Calculated properties

LDA gives a sheet of BiLiCl₄ (#12) (2-layer stack) a calculated bandgap of 2.67 eV.